Within r²SCAN, a (0001) slab of EuYIn in #194 is found to have an E_surf of 0.83 J/m2.
When PtS2 (P-3m1) is measured, the band gap is 0.95 eV. Within HSE, 1T-platinum disulfide is found to have a calculated electronic band gap of 1.79 eV.
Within r²SCAN, Reuss's bound at 300 K, ordered Ga0.75Al0.25N in #6 is found to have a bulk modulus in the Reuss approximation at room temperature from the r2SCAN meta-GGA of 194.8 GPa.
BiScTe3 in P21/m was studied in r²SCAN+rVV10, where its formation enthalpy equals -0.83 eV per atom.
Within r²SCAN, Zr2TaC2 in #70 is found to have a ρ of 8.81 g cm⁻³, a cohesive energy E_c of 7.74 eV per atom and an electronic density of states at the Fermi level N(E_F) of 0.367 per eV per atom.
Within HSE06+D3, Al2BiAs in #122 is found to have a calculated min. direct gap of 1.49 eV, a calculated E_g^SOC of 1.14 eV, a ρ of 5.42 g cm⁻³ and a decomposition energy (negative if stable) of 64 meV per atom.
Tm7Ta8VC16 in P-1 was studied in GGA-PBEsol, where its modulus of elasticity in shear equals 179 GPa and its Young's modulus (Y) equals 430 GPa.
Within r²SCAN, URu2Pt in #123 is found to have a bulk modulus K of 258 GPa.
Within r²SCAN, Bi2OsO6 in #15 is found to have a modulus of elasticity in shear of 41 GPa and a Young's modulus (Y) of 109 GPa.
Mg4CuIn3 in P4/mmm was studied in r²SCAN, where its ρ equals 5.04 g cm⁻³, its decomposition energy (negative if stable) equals 27 meV per atom, its cohesive energy E_c equals 2.35 eV per atom and its electronic density of states at the Fermi level N(E_F) equals 0.35 per eV per atom.
RbNb6S8 in #147 was studied in r²SCAN, where its formation enthalpy equals -1.36 eV per atom.
Within r²SCAN+rVV10, a (010) slab of AgCd2GaSe4 in #8 is found to have an ionisation energy of 5.65 eV.
Within r²SCAN, harmonic, LuHfN2 in #166 is found to have a lowest Γ-point optical phonon frequency (r2SCAN, negative if imaginary) of 119 1/cm, a largest vibrational wavenumber at the Brillouin-zone centre (r2SCAN, LO shift omitted) of 574 1/cm, a softest cell-doubling zone-boundary phonon in r2SCAN (imaginary frequencies given as negative) of 91 1/cm, a largest imaginary phonon frequency (r2SCAN, given as negative, 0 if none) of 0 1/cm, an ω_max (r2SCAN) of 574 1/cm and an average phonon frequency (r2SCAN) of 319 1/cm.
Within HSE, Zn2SnSiAs4 in #82 is found to have a calculated min. direct gap of 1.35 eV, a calculated E_g^SOC of 1.23 eV, a ρ of 5.09 g cm⁻³ and a decomposition energy (negative if stable) of 7 meV per atom.
PrRhO3 in #62 was studied in HSE (remark: 4f levels left out), where its calculated min. direct gap equals 2.20 eV and its calculated E_g^SOC equals 2.19 eV.
Within r²SCAN, Zr5Pb3S in #193 is found to have a formation enthalpy of -0.77 eV per atom.